First-principles data

We ran BEEF-vdW on Cu substituting for Ge (site 2 of 3) in CaGeO3 wollastonite (space group P-1) (1 in 6) and found that its net spin moment of the cell is 3 μB and its largest spin moment on one atom is 0.985 μB.
When an arsenic-for-oxygen substitution (As_O) in gadolinium vanadate (space group I4_1/amd) (1-in-24 replacement) is calculated with EV93, the net spin moment of the cell is 43 μB and the largest spin moment on one atom is 6.758 μB.